Computed values

We ran HSE on AuSn2Sb (space group R-3m) and found that its B0 is 64 GPa. We ran PET-OMat-S (machine-learned potential) on LaNiCu2 (space group R3m) and found that its elastic stiffness constant C44 is 16.59 GPa, its Poisson's ratio νH in the Hill approximation is 0.352, its longitudinal wave velocity of the polycrystalline aggregate is 3.908 km/s, its polycrystalline shear wave velocity is 1.866 km/s and its ΘD (elastic) is 237.7 K. When Mg2Zn2SnWO8 (space group C2/m) is calculated with HSE12, the volume per atom is 11.3 A^3/atom. We ran GGA-PBEsol on SrZn2Ge2 (space group P-3m1) (on the lattice of SrSn2Ge2) and found that its density of states within about 0.2 eV of the Fermi energy is 0.615 states/eV per atom, its intraband plasma frequency ωp (isotropic average) is 3.364 eV, its bare in-plane plasma frequency ωp,ab is 3.203 eV, its c-axis Drude plasma frequency is 3.664 eV, its product of resistivity and electron mean free path, averaged over directions is 20.79 10⁻¹⁶ Ω m² and its resistivity–mean free path product in the basal plane is 21.11 10⁻¹⁶ Ω m².